First-principles data

r2SCAN ΔSCF predicts that an In atom (with a share of the trapped electrons; neighbours O at 2.12, 2.15 and 2.23 Å; nearest metal Ga at 2.72 Å; 3.9 Å from the defect) at an O vacancy holding one H (charge -1; as H on metal; the missing O was bonded to 2 In and 1 Ga; nearest metals Ga at 1.8 Å, In at 2.2 Å, In at 2.5 Å, Ga at 3.2 Å and In at 3.5 Å) in low-density non-crystalline InGaZnO4 (mass density 5.24 g/cm³) (remark: not checked against measurements; a learned potential made the glass; metals trap two of the electrons, and in HSE06 such forms are almost never as stable as charge +1; includes a lasting rearrangement of the glass; without the cell's charged background, about 0.2 eV higher per unit of positive charge) has a XPS chemical shift ΔEb of the In 3d level relative to its mean in the defect-free film of -0.33 eV.

LAK ΔSCF on r2SCAN geometries gives an In atom (with a share of the trapped electrons; neighbours O at 2.14, 2.26, 2.27 and 2.40 Å; nearest metal In at 2.94 Å; 3.17 Å from the defect) at interstitial H (charge -1; as a hydroxyl; nearest metals In at 2.6 Å, Zn at 2.7 Å, In at 2.7 Å, In at 2.7 Å and Zn at 2.8 Å) in amorphous ternary oxide containing indium and zinc in a mole ratio of 2 to 1 (remark: not checked against measurements; a learned potential made the glass; it may ionize in a larger cell; metals trap two of the electrons, and in HSE06 such forms are almost never as stable as charge +1; without the cell's charged background, about 0.2 eV higher per unit of positive charge) a XPS chemical shift ΔEb of the In 3d level relative to its mean in the defect-free film of -0.54 eV.

r2SCAN ΔSCF predicts that an In atom (neighbours O at 2.03, 2.05, 2.07, 2.19 and 2.52 Å; nearest metal Ga at 3.07 Å; 3.07 Å from the defect) at interstitial H (charge +1; as a hydroxyl; nearest metals Zn at 2.5 Å, In at 2.5 Å, In at 2.6 Å, Ga at 2.7 Å and In at 3.1 Å) in a-InGaZnO (In:Ga:Zn = 2:1:1) (remark: not checked against measurements; a learned potential made the glass; without the cell's charged background, about 0.2 eV higher per unit of positive charge) has a XPS chemical shift ΔEb of the In 3d level relative to its mean in the defect-free film of 0.47 eV.

r2SCAN ΔSCF predicts that W on In's site in bixbyite In2O3 [Ia-3] (charge +3, on the In site with 6 O at 2.13 to 2.23 Å, atom: In with 6 O at 2.13 to 2.40 Å, 3.4 Å from the defect) (remark: such values missed their lab check, which had only other elements) has a ΔEB(In 3d) relative to the same site in the perfect lattice of 1.22 eV, an In 3d BE shift referenced to the mean over In sites in the pristine host of 1.18 eV, an In 3d initial-state CLS vs. the equivalent site in defect-free bulk of 1.25 eV and a screening contribution to the In 3d binding-energy shift with respect to the corresponding site in the pristine crystal of -0.03 eV.

r2SCAN ΔSCF predicts that an In atom (with a share of the trapped electrons; neighbours O at 2.11, 2.13 and 2.25 Å; nearest metal Zn at 2.76 Å; 2.4 Å from the defect) at interstitial H (charge -1; as a hydroxyl; nearest metals Zn at 2.2 Å, In at 2.4 Å, In at 2.6 Å, In at 2.7 Å and Ga at 3.0 Å) in a-InGaZnO (In:Ga:Zn = 3:1:2) (remark: not checked against measurements; a learned potential made the glass; metals trap two of the electrons, and in HSE06 such forms are almost never as stable as charge +1; without the cell's charged background, about 0.2 eV higher per unit of positive charge) has a XPS chemical shift ΔEb of the In 3d level relative to its mean in the defect-free film of -0.60 eV.

LAK ΔSCF on r2SCAN geometries gives an In atom (with a share of the trapped electrons; neighbours O at 2.09, 2.10, 2.19 and 2.21 Å; nearest metal Ga at 2.97 Å; 1.91 Å from the defect) at an O vacancy (charge 0; the missing O was bonded to 2 In and 1 Ga; nearest metals Ga at 1.7 Å, In at 1.9 Å, In at 2.0 Å, Ga at 3.7 Å and In at 3.7 Å) in amorphous ternary oxide containing indium and gallium in a mole ratio of 1 to 1 (remark: not checked against measurements; a learned potential made the glass; the structure isn't a minimum in HSE06) a XPS chemical shift ΔEb of the In 3d level relative to its mean in the defect-free film of -0.03 eV.

r2SCAN ΔSCF gives an In atom (with a share of the trapped electrons; neighbours O at 2.13, 2.14 and 2.19 Å; nearest metal In at 3.00 Å; 2.39 Å from the defect) at interstitial H (charge -1; as a hydroxyl; nearest metals In at 2.4 Å, In at 2.5 Å, In at 2.6 Å, In at 2.7 Å and In at 2.9 Å) in amorphous In-Ga-Zn oxide (In:Ga:Zn = 10:1:1) (remark: not checked against measurements; a learned potential made the glass; the structure isn't a minimum in HSE06; it may ionize in a larger cell; metals trap two of the electrons, and in HSE06 such forms are almost never as stable as charge +1; includes a lasting rearrangement of the glass; without the cell's charged background, about 0.2 eV higher per unit of positive charge) a XPS chemical shift ΔEb of the In 3d level relative to its mean in the defect-free film of -0.22 eV.

HSE06 ΔSCF on r2SCAN geometries gives an In atom (neighbours O at 2.18, 2.24 and 2.29 Å; H at 1.86 Å; nearest metal Zn at 2.68 Å; 1.86 Å from the defect) at an O vacancy holding one H (charge -1; as H on metal; the missing O was bonded to 2 In, 1 Ga and 1 Zn; nearest metals In at 2.0 Å, In at 2.2 Å, Ga at 2.2 Å, Zn at 2.3 Å and Ga at 3.5 Å) in a-InGaZnO (In:Ga:Zn = 1:3:2) (remark: not checked against measurements; a learned potential made the glass; metals trap two of the electrons, and in HSE06 such forms are almost never as stable as charge +1; without the cell's charged background, about 0.2 eV higher per unit of positive charge) a XPS chemical shift ΔEb of the In 3d level relative to its mean in the defect-free film of 0.15 eV.